First-principles data

| formula | symmetry | case | theory | result |
|---|---|---|---|---|
| RePt$_3$ | I4/mmm, #139 | - | HISS | density of states within about 0.2 eV of the Fermi level 0.459 states/eV per atom; mean Fermi velocity 7.443 10⁵ m/s; shear modulus (Hill average) 164.0 GPa; Young's modulus (Hill average) 424.9 GPa; elastic constant C11 499.8 GPa; elastic constant C12 284.2 GPa |
| Zr$_2$Ir | I4/mcm, #140 | applied [100]–[001] shear of +1.5% | DFT (PBEsol) | density of states within about 0.2 eV of the Fermi level 1.197 states/eV per atom; energy relative to the unstrained cell 0.467 meV/atom; shear stress 0.513 GPa |
| TaWMo$_2$P$_4$ | Fmm2, #42 | - | vdW-DF2 | density of states within about 0.2 eV of the Fermi level 0.474 states/eV per atom |
| TaPd$_2$Ni | P4/mmm, #123 | - | r2SCAN+rVV10 | density of states within about 0.2 eV of the Fermi level 1.186 states/eV per atom; mean Fermi velocity 2.165 10⁵ m/s; spin polarisation near the Fermi level 45.35 %; largest spin moment on one atom 0.324 μB |
| PMCA copper zinc tin sulfide | - | - | DFT (PBEsol) | density of states within about 0.2 eV of the Fermi level 0.075 states/eV per atom |
| Y$_2$Ir$_2$Cu | Immm, #71 | - | DFT (PBEsol) | density of states within about 0.2 eV of the Fermi level 0.609 states/eV per atom; shear modulus (Hill average) 42.71 GPa; Young's modulus (Hill average) 116.0 GPa; Poisson's ratio (Hill average) 0.358; longitudinal speed of sound in a polycrystal 4.211 km/s; transverse speed of sound in a polycrystal 1.978 km/s |
| BaPdInAl2 | I4mm | - | DFT (PBEsol) | density of states within about 0.2 eV of the Fermi level 0.525 states/eV per atom; shear modulus (Hill average) 29.07 GPa; Young's modulus (Hill average) 75.74 GPa; elastic constant C11 109.2 GPa; elastic constant C12 26.49 GPa; elastic constant C13 52.91 GPa |
| MnCuP$_4$ | P2/m, #10 | - | DFT (PBEsol) | density of states within about 0.2 eV of the Fermi level 0.358 states/eV per atom |